{"formula": "amorphous Al2O3 with 7.2 OH per nm²", "case": "reaction C3H9Si* + H2 → C3H10Si + H* at a full inhibitor layer of hexamethyldisilazane (bound by SiMe3(NHSiMe3) + H* → SiC3H9* + SiC3H11N; 2.7 per nm²), 1.11 nm² cell", "xc": "ωB97M-V//r2SCAN+rVV10", "remark": "r2SCAN+rVV10 missed its lab check on layers' densities and losses; one patch of a glass that a learned potential made; the slab has a lower form", "activation barrier from the adsorbed state [eV]": 2.29, "apparent activation energy relative to the separated reactants [eV]": 2.21, "reaction energy from the separated reactants to the adsorbed products [eV]": 1.06, "reaction energy from the separated reactants to the separated products [eV]": 1.49, "energy of desorption of the volatile product [eV]": 0.43}
{"formula": "α-quartz SiO2(0001) with 9.7 geminal silanols per nm²", "case": "etch step (*O)2SiF(OH) + H2O(g) → (*O)SiF(OH)2 + *OH (H2O breaking the Si-O back bond), 1.44 nm² cell", "xc": "rev-vdW-DF2//r2SCAN+rVV10", "remark": "r2SCAN+rVV10 missed its lab check on barriers; a higher saddle may lie on the way", "activation energy from the adsorbed state [eV]": 1.53, "E_TS relative to the separated reactants [eV]": 1.03, "reverse barrier [eV]": 1.03}